HSE06 on r²SCAN+rVV10 geometries run on monoclinic ZrO₂ (P21/c) with uncompensated O vacancies on 3.12% of O sites, epitaxially matched to polar-phase (111) at +2% in-plane biaxial strain, oriented to minimize its own energy, Zr₃₂O₆₂ cell (remark: not checked against measurements) finished: relative energy with respect to the ferroelectric Pca2_1 film = -10.0 meV per formula unit
r²SCAN run on aluminum and tantalum co-doped Hf₀.₅Zr₀.₅O₂, monoclinic P21/c polymorph, 6.25% and 6.25% of cation sites respectively, epitaxially strained to the (001) plane of the polar phase at -2% biaxial strain, in its own lowest-energy orientation, single Hf₁₄Zr₁₄Al₂Ta₂O₆₄ SQS (remark: not checked against measurements) finished: relative energy with respect to the ferroelectric Pca2_1 film = -46.0 meV per formula unit
PBEsol run on P21/c monoclinic phase of HfO₂ with Y dopants at 6.25% of cation sites and charge-neutralizing O vacancies at 1.56% of sites, epitaxially strained to the (111) plane of the polar phase at +1% biaxial strain, in its own lowest-energy orientation, single Hf₃₀Y₂O₆₃ SQS (remark: not checked against measurements) finished: relative energy with respect to the ferroelectric Pca2_1 film = 24.3 meV per formula unit
HSE06 on r²SCAN+rVV10 geometries run on antipolar Hf₀.₅Zr₀.₅O₂, orthorhombic, SG 61 (Pbca), epitaxially strained to the (101) plane of the polar phase at -3% biaxial strain, in its own lowest-energy orientation, single Hf₁₆Zr₁₆O₆₄ SQS (remark: not checked against measurements) finished: relative energy with respect to the ferroelectric Pca2_1 film = -26.1 meV per formula unit
PBEsol run on ZrO₂ in the tetragonal P42/nmc structure with Ga replacing 6.25% of the cations, charge-balanced by vacancies on 1.56% of the O sites, epitaxially strained to the (111) plane of the polar phase at -1% biaxial strain, in its own lowest-energy orientation, single Zr₃₀Ga₂O₆₃ SQS (remark: the same calculation in r2SCAN+rVV10 missed its lab check; the polar phase is strongly distorted) finished: relative energy with respect to the ferroelectric Pca2_1 film = -10.4 meV per formula unit
HSE06 on r²SCAN+rVV10 geometries run on lanthanum and niobium co-doped HfO₂, monoclinic P21/c polymorph, 6.25% and 6.25% of cation sites respectively, epitaxially strained to the (001) plane of the polar phase at 0% biaxial strain, in its own lowest-energy orientation, single Hf₂₈La₂Nb₂O₆₄ SQS (remark: not checked against measurements) finished: relative energy with respect to the ferroelectric Pca2_1 film = -37.4 meV per formula unit
LDA run on Hf₀.₅Zr₀.₅O₂ in the tetragonal P42/nmc structure with Y replacing 12.5% of the cations, charge-balanced by vacancies on 3.12% of the O sites, epitaxially strained to the (001) plane of the polar phase at 0% biaxial strain, in its own lowest-energy orientation, single Hf₁₄Zr₁₄Y₄O₆₂ SQS (remark: the same calculation in r2SCAN+rVV10 missed its lab check; the tetragonal cell is distorted, and is tetragonal only on average) finished: relative energy with respect to the ferroelectric Pca2_1 film = -5.5 meV per formula unit
r²SCAN run on P21/c monoclinic phase of HfO₂ with Gd dopants at 6.25% of cation sites and charge-neutralizing O vacancies at 1.56% of sites, epitaxially strained to the (001) plane of the polar phase at +2% biaxial strain, in its own lowest-energy orientation, single Hf₃₀Gd₂O₆₃ SQS (remark: not checked against measurements) finished: relative energy with respect to the ferroelectric Pca2_1 film = -80.3 meV per formula unit
LDA run on P21/c monoclinic phase of HfO₂ with Ca dopants at 6.25% of cation sites and charge-neutralizing O vacancies at 3.12% of sites, epitaxially strained to the (001) plane of the polar phase at +2% biaxial strain, in its own lowest-energy orientation, single Hf₃₀Ca₂O₆₂ SQS (remark: not checked against measurements) finished: relative energy with respect to the ferroelectric Pca2_1 film = -63.4 meV per formula unit
r²SCAN+rVV10 run on polar orthorhombic (Pca21) ZrO2 with In on 6.25% of the cation sites and compensating vacancies on 1.56% of the O sites, clamped to the polar phase's (001) plane at +2% biaxial strain, in its own lowest orientation, one quasi-random Zr30In2O63 cell (remark: not checked against measurements) finished: relative energy with respect to the ferroelectric Pca2_1 film = -13.0 meV per formula unit
PBEsol run on tetragonal (P42/nmc) HfO2 with Y on 12.5% of the cation sites and compensating vacancies on 3.12% of the O sites, clamped to the polar phase's (111) plane at +2% biaxial strain, in its own lowest orientation, one quasi-random Hf28Y4O62 cell (remark: the same calculation in r2SCAN+rVV10 missed its lab check; the tetragonal cell is distorted, and is tetragonal only on average) finished: relative energy with respect to the ferroelectric Pca2_1 film = -10.5 meV per formula unit
HSE06 on r²SCAN+rVV10 geometries run on polar orthorhombic (Pca21) ZrO₂ with Lu on 6.25% of the cation sites and compensating vacancies on 1.56% of the O sites, epitaxially strained to the (001) plane of the polar phase at +2% biaxial strain, in its own lowest-energy orientation, single Zr₃₀Lu₂O₆₃ SQS (remark: not checked against measurements) finished: relative energy with respect to the ferroelectric Pca2_1 film = -14.6 meV per formula unit
LDA run on HfO₂ in the tetragonal P42/nmc structure with Sc replacing 6.25% of the cations, charge-balanced by vacancies on 1.56% of the O sites, epitaxially strained to the (001) plane of the polar phase at -2% biaxial strain, in its own lowest-energy orientation, single Hf₃₀Sc₂O₆₃ SQS (remark: the same calculation in r2SCAN+rVV10 missed its lab check) finished: relative energy with respect to the ferroelectric Pca2_1 film = 34.2 meV per formula unit
PBEsol run on polar orthorhombic (Pca21) Hf₀.₅Zr₀.₅O₂ with Ca on 6.25% of the cation sites and compensating vacancies on 3.12% of the O sites, epitaxially strained to the (001) plane of the polar phase at 0% biaxial strain, in its own lowest-energy orientation, single Hf₁₅Zr₁₅Ca₂O₆₂ SQS (remark: not checked against measurements) finished: relative energy with respect to the ferroelectric Pca2_1 film = 0.0 meV per formula unit
r²SCAN run on monoclinic (P21/c) Hf0.5Zr0.5O2 with Sr on 3.12% of the cation sites and compensating vacancies on 1.56% of the O sites, clamped to the polar phase's (111) plane at +2% biaxial strain, in its own lowest orientation, one quasi-random Zr16Hf15SrO63 cell (remark: not checked against measurements) finished: relative energy with respect to the ferroelectric Pca2_1 film = -8.8 meV per formula unit
LDA run on antipolar ZrO₂, orthorhombic, SG 61 (Pbca), in-plane cell vectors of the polar phase's (011) plane scaled by -3% biaxial strain, own orientation of lowest energy (remark: not checked against measurements) finished: relative energy with respect to the ferroelectric Pca2_1 film = -15.0 meV per formula unit
r²SCAN+rVV10 run on HfO₂ in the tetragonal P42/nmc structure with Al replacing 12.5% of the cations, charge-balanced by vacancies on 3.12% of the O sites, epitaxially strained to the (001) plane of the polar phase at -2% biaxial strain, in its own lowest-energy orientation, single Hf₂₈Al₄O₆₂ SQS (remark: this method missed its lab check; a more distorted form of the stress-free polar phase is lower; the tetragonal cell is distorted, and is tetragonal only on average) finished: relative energy with respect to the ferroelectric Pca2_1 film = -55.7 meV per formula unit